A C atom (bonded to 1 H at 1.09 Å and 3 Si at 1.86 to 1.87 Å; bonded to the added H; 3.9 Å into the 4H-SiC from the interface at the Si face (0001) of 4H-SiC) at a Si vacancy with added 2 H (charge 0; 3.0 Å into the 4H-SiC from the interface at the Si face (0001) of 4H-SiC) in a stack of SiO2/4H-SiC structure with polar interfaces was studied in HSE06 (remark: one small model of the interface), where its ground-state intrinsic atomic orbital (IAO) charge on the carbon atom equals -0.99 e.